a-InGaZnO₄ obtained at a quenching rate of 270 K ps⁻¹, O atom (bonded to 3 Ga and 1 Zn; 3.10 Å from the defect) at interstitial H (charge -1; as a hydroxyl; nearest metals Zn at 2.5 Å, Ga at 2.8 Å, In at 2.9 Å, Zn at 3.0 Å and Ga at 3.1 Å); r2SCAN (remark: not checked against measurements; a learned potential made the glass; metals trap two of the electrons, and in HSE06 such forms are almost never as stable as charge +1; includes a lasting rearrangement of the glass; without the cell's charged background, about 0.2 eV higher per unit of positive charge; with the core hole its sign may differ); O 1s binding energy shift without final-state effects, relative to the O average in the defect-free film: 0.56 eV; ΔEB(O 1s, initial state) with respect to the same site in the defect-free cell: -0.13 eV